Calculated properties

## Co2NiPt2 in Amm2, No. 38
PET-OMat-S (machine-learned potential) results
polycrystalline transverse sound velocity: 2.494 km s⁻¹
θD from elastic constants: 352.5 K

## InAl5P4Sb2 in P3m1, No. 156, point defect In_P^{×} (site 4 of 4), supercell of 48 atoms
r²SCAN+SOC results
DOS near EF (about ±0.4 eV): 0.134 states/eV per atom